Calculated properties

formula, symmetry, system, theory, remark, result, expt.
BiSbSe₂Te, -, "two-dimensional (2D) nanosheet, -2% biaxial strain in its plane", PET-OMat-S (machine-learned potential), -, "E_strained − E_unstrained 5.285 meV per atom; average in-plane stress σ2D (+ tensile, − compressive) -1.368 N/m", -
wurtzite aluminium antimonide, P6₃mc, -, HSE06@PBE, -, theoretical energy gap 1.5 eV, "AlSb (sphalerite, F-43m): band gap 1.58 eV (300 K, indirect)"
orthorhombic AgMo₃, Cmmm, -, SevenNet-l3i5 (machine-learned potential), -, wavenumber of the lowest-lying optical phonon at the Brillouin zone centre (negative if imaginary) 12.82 cm-1, -
monoclinic GaAl₂P₃, Cc, "+3.6% biaxial strain in the (010) plane, other dimensions held", DFT (LDA), doubtful, electron effective mass m* 0.35 mₑ, -
VReS₄, -, "two-dimensional (2D) nanosheet, +4.5% uniaxial strain along a shortest lattice vector", hybrid DFT (HSE06), -, theoretical energy gap 1.3 eV, -
beta-plumbous oxide, Pbcm, +6.75% shear strain between [001] and [100], PBE+D3(BJ), -, E_strained − E_unstrained 2.217 meV per atom; shear component of the stress tensor 0.562 GPa, -
orthorhombic MnNiCl₄, Cmmm, +2.25% shear strain between [001] and [010], PET-OMat-S (machine-learned potential), -, E_strained − E_unstrained 0.695 meV per atom; shear component of the stress tensor 0.478 GPa, -
orthorhombic Sr₂BiTaO₆, Pmm2, -, rVV10, doubtful, electron effective mass m* 0.92 mₑ, -